Calculated properties

GaInNAs (Pmm2)
functional: PET-OMat-S (machine-learned potential)
average volume per atom: 19.5 A^3/atom

ordered Ta<sub>0.5</sub>Nb<sub>0.5</sub>W<sub>2</sub> (Cmmm), 1 + 1 superlattice
functional: DFT (r2SCAN)
DOS near E<sub>F</sub> (about ±0.4 eV): 0.461 states/eV per atom